Formula & Space group & System & Functional & Intraband plasma energy ħω_p [eV] \\
\hline
Nb3Ti2 & I4/mmm & - & r2SCAN, from the optical spectrum & 5.99 \\
Sc2NBr2 & P-3m1 & - & r2SCAN+rVV10, from the optical spectrum & 3.07 \\
AlPtZr & Pnma & - & r2SCAN, from the optical spectrum & 3.56 \\
Pb5In2Zr2C & P-3m1 & - & r2SCAN, from the optical spectrum & 5.23 \\
GaYO & Cmcm & - & r2SCAN+rVV10, from the optical spectrum & 4.57 \\
ordered Ba0.5Sr0.5Al2 & F-43m & wavelength: 633, thickness: 10 & PBE, from the optical spectrum & 4.69 \\
TaSc3C2 & R-3m & - & r2SCAN, from the optical spectrum & 2.53 \\
BaGeH & Cmcm & - & r2SCAN+rVV10, from the optical spectrum & 3.01 \\
Pd3S8 & R-3 & - & r2SCAN, from the optical spectrum & 3.64 \\
NbSe4 & Pccm & - & r2SCAN, from the optical spectrum & 2.14 \\
InAu3Sb2 & P-62m & - & r2SCAN+rVV10, from the optical spectrum & 4.66 \\
PtBiBa2O6 & Fm-3m & wavelength: 633, thickness: 200 & PBEsol, from the optical spectrum & 2.61 \\
AlZnCa & Pnma & - & r2SCAN, from the optical spectrum & 3.90 \\
Zr5CuPb3 & P63/mcm & - & r2SCAN, from the optical spectrum & 2.70 \\
LiInSb & F-43m & wavelength: 250, thickness: 10 & r2SCAN, from the optical spectrum & 5.23 \\
SnSrP & P4/nmm & - & r2SCAN+rVV10, from the optical spectrum & 4.15 \\